| Formula | Space group | Theory | Shear modulus G [GPa] | Modulus of elasticity [GPa] | Poisson's coefficient ν | Density ρ [g/cm³] | K [GPa] | Universal anisotropy |
|---|---|---|---|---|---|---|---|---|
| B₅BrCa₂O₉ | No. 34 | r2SCAN | 48.5 | 120 | 0.23 | 2.95 | 70.6 | 0.90 |